First-principles data

| Crystal | Symmetry | Case | Theory | Remark | Surface energy [J/m2] |
|---|---|---|---|---|---|
| Rb2Zn3F8 | R-3m | (02-21)-oriented surface | r2SCAN+rVV10 | perhaps lowered by a distortion | 0.5 |
| V6FeNi | Pm-3 | (210)-oriented surface | DFT-r2SCAN | - | 2.9 |
| ScHfAlSi2 | Imm2 | (112)-oriented surface | DFT-r2SCAN | - | 1.6 |
| Sc3TeS | P21/m | (10-1)-oriented surface | DFT-r2SCAN | - | 0.8 |
| HfZr4N | P63/mmc | (10-12) surface | DFT-r2SCAN | - | 1.9 |
| ZrCu4Ag | F-43m | (311)-oriented surface | r2SCAN+rVV10 | - | 2.1 |
| CaNi6Ge4 | P-6m2 | (10-11)-oriented surface, NM calculation | DFT-r2SCAN | - | 1.4 |
| Zr2Ti3Si4 | P21/c | (30-2)-oriented surface | DFT-r2SCAN | - | 2.2 |
| Ca6Al7O16 | I-43d | (211) surface | DFT-r2SCAN | - | 1.2 |
| Ba5Sb3 | P63/mcm | (10-12)-oriented surface | DFT-r2SCAN | - | 0.5 |
| CaMgZn | Amm2 | (110)-oriented surface | DFT-r2SCAN | - | 0.8 |
| Co3Be5 | Cmmm | (112)-oriented surface, NM calculation | DFT-r2SCAN | - | 3.1 |